Simulation summary

LaYAl2O6 (Imm2) | r²SCAN | mean interatomic distance between yttrium and its 12 nearest neighbouring atoms: 2.657 Å
LaYAu2Ge2 (Imm2) | r²SCAN | mean interatomic distance between yttrium and its 12 nearest neighbouring atoms: 3.236 Å